At the r2SCAN level, a Ga atom (bonded to 5 O; 2.48 Å from the defect) at interstitial H (charge +1; as a hydroxyl; nearest metals Ga at 2.5 Å, In at 2.7 Å, Ga at 2.9 Å, In at 3.1 Å and Zn at 3.1 Å) in amorphous phase of InGaZnO₄ (3 K/ps quench) (remark: not checked against measurements; a learned potential made the glass; without the cell's charged background, about 0.2 eV higher per unit of positive charge; with the core hole its sign may differ) shows a Ga 1s binding energy shift without final-state effects, relative to the Ga average in the defect-free film of 0.46 eV and a Ga 1s binding energy shift in the initial-state approximation, relative to the same atom without the defect of 0.38 eV. At the DD-r2SCAN + one-dimensional multiphonon theory with HSE06 coupling level, a platinum interstitial defect in α-alumina in No. 167 (net spin 1 μB at charge -1 and 0 μB at charge -2, in a metastable form at charge -1) (remark: one charge is never the lowest (negative U); one vibration describes it poorly; depends on where the coupling is taken; such values missed their lab check badly, and real capture can be far faster) shows a direct nonradiative multiphonon electron capture cross section at room temperature, initial charge state -1 of 4.8e-23 cm². At the HISS level, a cobalt dopant on a titanium site in anatase titanium dioxide (net spin 3 μB at charge 0 and 4 μB at charge -1, in a metastable form at charge 0) (remark: the same atoms are lower as another defect) shows a total mass-weighted distortion ΔQ (0/-1) of 2.04 amu^½ Å and a largest atomic displacement between the 0 and -1 charge states of 0.19 Å. According to r2SCAN, an In atom (bonded to 5 O; 3.99 Å from the defect) at an O vacancy holding one H (charge -1; as H on metal; the missing O was bonded to 4 In; nearest metals In at 2.2 Å, In at 2.3 Å, In at 2.5 Å, In at 2.6 Å and Ga at 3.5 Å) in amorphous phase of In-Ga-Zn-O with 3:1:1 cation stoichiometry (remark: not checked against measurements; a learned potential made the glass; it may ionize in a larger cell; metals trap two of the electrons, and in HSE06 such forms are almost never as stable as charge +1; without the cell's charged background, about 0.2 eV higher per unit of positive charge; with the core hole its sign may differ) has an In 1s binding energy shift without final-state effects, relative to the In average in the defect-free film of 0.08 eV and an In 1s binding energy shift in the initial-state approximation, relative to the same atom without the defect of 0.04 eV. According to HISS, a gold dopant on a zinc site in zincblende zinc sulfide in No. 216 (net spin 1 μB at charge 0 and 0 μB at charge -1) (remark: such barriers missed their lab check, and real ones can be far lower) has a non-radiative hole-capture barrier by Marcus theory, starting from charge state -1 of 0.54 eV. At the HSE06 on r2SCAN geometries level, an O atom (bonded to 4 In; 2.65 Å from the defect) at interstitial H (charge -1; as H on metal; nearest metals In at 1.9 Å, In at 2.0 Å, In at 2.8 Å, In at 3.0 Å and In at 3.3 Å) in In₂O₃ in the amorphous phase (remark: such values missed their lab check; a learned potential made the glass; usually not the lowest form at this charge) shows a C_Q (e²qQ/h) of ¹⁷O of 2.60 MHz. According to LAK on r2SCAN geometries, a Zn atom (bonded to 5 O; 3.47 Å from the defect) at interstitial H (charge -1; as H on metal; nearest metals Zn at 1.7 Å, In at 1.9 Å, Zn at 2.7 Å, Zn at 2.8 Å and Zn at 3.0 Å) in amorphous In-Zn oxide (In:Zn = 1:5) (remark: such values missed their lab check; a learned potential made the glass; usually not the lowest form at this charge; includes a lasting rearrangement of the glass; the sign means little, as η is near 1) has a C_Q(⁶⁷Zn) of -12.2 MHz. According to optB88-vdW//rev-vdW-DF2, Cu(cod) adsorbed on Al/Cu-terminated θ-CuAl2(101) (cod: 1,5-cyclooctadiene) (remark: the same calculation in rev-vdW-DF2 missed its lab check) has a formation energy relative to Cu(s), CH₄(g) and H₂(g) of 7.38 eV. At the r2SCAN level, gallium diffusion by exchange with a vacancy in TaC (tantalum carbide) in No. 225 (on C's site, paired with a vacancy of C) shows a Bader charge of Ga in the lowest-energy configuration of -0.97 e, a magnetic moment of Ga in the lowest-energy state of 0 μB, a defect relaxation volume in the ground state of 9.1 Å³ and a closest Ga-Ta contact in the lowest-energy structure of 2.40 Å. At the r2SCAN+rVV10 level, a surface Zn atom (bonded to 2 O and F, and to 2 Cl of the adsorbate; 1.5 Å below the adsorbate-free surface's top heavy atom) beside reacted ZrCl4 (split into Cl3F2Zr (with F2 from the slab, on O and Zn) and Cl (on Zn)) on fluorinated wurtzite ZnO(10-10), with 11.9 F per nm² (coverage 0.75 per nm²) (remark: the surface is metastable, as it has a lower form; other products may be lower) shows a shortest Zn–O bond of 1.96 Å, a d_max(Zn–O) of 2.07 Å, a Zn–F bond length of 2.14 Å, a closest Zn–Cl contact distance to the adsorbate of 2.30 Å and a largest Zn(surface)–Cl(adsorbate) bond distance of 2.56 Å. According to HSE06 on r2SCAN geometries, an O atom (bonded to 3 In and 1 Ga; 3.77 Å from the defect) at an O vacancy with one H 4.1 Å away (charge -1; as H on metal; the missing O was bonded to 1 In and 2 Ga; the metals nearest to the vacant site are In at 1.6 Å, In at 1.6 Å, In at 2.9 Å, In at 3.2 Å and Ga at 3.5 Å) in amorphous In-Ga-O with In:Ga = 2:1 (remark: such values missed their lab check; a learned potential made the glass; metals trap two of the electrons, and in HSE06 such forms are almost never as stable as charge +1) has a C_Q (e²qQ/h) of ¹⁷O of 3.72 MHz. According to r2SCAN-D4//ωB97X-D3(BJ), the gas-phase protolysis MoH2(EtCp)2 + HCOOH → MoH2(EtCp)(HCOO) + EtCpH (EtCpH: 1-ethylcyclopentadiene) (remark: the same calculation in ωB97M-V missed its lab check on transition metals' reaction enthalpies) has an enthalpy change from reactants to products at 298 K of 136.1 kJ mol⁻¹. At the r2SCAN on HSE06 geometries level, a sulfur dopant on an oxygen site neighboring a magnesium dopant on a hafnium site in monoclinic hafnium oxide (charge -1, spin 1/2, on the O site with 3 Hf at a mean 2.08 Å, about C1 symmetry, nucleus: Hf with 7 O at 2.05 to 2.27 Å and 1 S at 2.88 Å, 2.88 Å from the atom with the most spin) (remark: this charge is never the stable one; the isotropic part lacks core polarization) shows an isotropic hyperfine coupling constant of ¹⁷⁷Hf of -12.2 MHz and a ¹⁷⁷Hf anisotropic hyperfine parameter b (A∥ = a + 2b) of 0.29 MHz. According to transition-state theory with Eckart tunneling on CCSD(T)//ωB97X-D3(BJ), the gas-phase conversion of TiCl₃I to TiCl₂I₂ via protonolysis by HI with release of HCl (remark: the same calculation in ωB97M-V missed its lab check on rates; its basis overbinds saddles with such heavy atoms, so the barrier is probably too low) has a log₁₀[k_∞(100 °C)/(cm³ molec⁻¹ s⁻¹)] of -22.6, a log₁₀[k_∞(200 °C)/(cm³ molec⁻¹ s⁻¹)] of -20.6, a log₁₀[k_∞(300 °C)/(cm³ molec⁻¹ s⁻¹)] of -19.3 and a log₁₀[k_∞(400 °C)/(cm³ molec⁻¹ s⁻¹)] of -18.3. According to PBEsol on r2SCAN geometries, Ge_Ru in a-Ru₇₂B₂₈ (mean over sites) (remark: not checked against measurements; a learned potential made the glass; some hops don't start from their lowest state; some hops differ from the host atom's; sites were chosen for an easy hop of the host's atom) has a vacancy binding energy, E_b, with a neighbouring Ru vacancy (positive if attractive) of 0.45 eV. According to harmonic transition-state theory on RPBE//rev-vdW-DF2, SiH₃N(CH₃)₂* dissociating to SiH₂N(CH₃)₂* + H* on Co/Si-terminated CoSi(100) at 0.6 iPr-dad/nm² (1.56 nm² cell, iPr-dad: 1,4-diisopropyl-1,4-diazabutadiene) (remark: it may split as it lands; may be too fast, as any rise to the separated fragments isn't counted) has a log10 of the rate constant of the forward reaction in s⁻¹ at 200 °C of 13.0, a log10 of the rate constant of the forward reaction in s⁻¹ at 300 °C of 13.1 and a log10 of the rate constant of the forward reaction in s⁻¹ at 400 °C of 13.1.